crystal & symmetry & system & method & remark & result \\
\hline
Fe$_8$Co$_5$Ni$_3$ & P4mm & - & DFT (LDA) & doubtful: it includes the strain energy of another functional's geometry & formation energy 0.13 eV per atom \\
Co3RhAs4S4 & R3 & - & hybrid DFT (HSE06) & - & mean atomic volume 14.6 Å³/atom \\
Zr6PtGe2 & P31m & - & optB88-vdW & - & DOS near E$_F$ (about ±0.4 eV) 1.001 states/eV per atom \\
LiTl2GaF6 & P-3m1 & (11-20) surface, 5.9 Å film & hybrid DFT (HSE06) & - & specific surface energy 0.06 J/m² \\
BaNi$_3$P$_2$ & C2/m & (100) face, 19.8 Å film & DFT (r2SCAN) & - & vacuum work function 3.25 eV \\
W$_2$Ru$_2$CuNi$_3$ & Fmmm & - & DFT-PBEsol & - & formation energy 0.04 eV per atom \\
AgAl & P4/mmm & (100) surface, 10.0 Å film & DFT (r2SCAN) & - & average nearest-neighbour interatomic distance 2.782 Å; slab thickness d between the centres of the outermost atoms 8.365 Å; smallest interatomic separation 2.751 Å \\
ZrCoZn$_4$ & Pmma & - & HSEsol & - & DOS near E$_F$ (about ±0.4 eV) 0.327 states/eV per atom \\